Q: What does HSE06 give for Y2PdZnO6 (R-3)?
A: The average volume per atom is 11.8 Å^3/atom.

Task: estimate the PBEsol result for MnPd$_2$Pt (No. 123).
Answer: E$_{form}$ -0.23 eV atom⁻¹

Task: estimate the r²SCAN result for Bi$_2$O$_6$W (No. 41) (biaxially strained by -4.5% in the (001) plane, cell otherwise fixed).
Answer: elastic strain energy 40.26 meV atom⁻¹ and average in-plane stress (tensile positive) -11.50 GPa

Q: What does SCAN+rVV10 give for SSc$_2$Si (No. 166)?
A: The average volume per atom is 19.0 Å^3/atom.